formula & system & functional & remark & ¹⁷O NMR quadrupolar coupling parameter C_Q [MHz] \\
\hline
amorphous InGaZnO4 of low density (5.53 g/cm³) & O atom (bonded to 1 In, 1 Ga and 1 Zn; 3.62 Å from the defect) at an O vacancy (charge 0; the missing O was bonded to 2 In, 1 Ga and 1 Zn; nearest metals Zn at 1.5 Å, Ga at 1.6 Å, In at 2.3 Å, In at 2.6 Å and Zn at 3.8 Å) & HSE06 on r²SCAN geometries & such values missed their lab check; a learned potential made the glass & -4.10 \\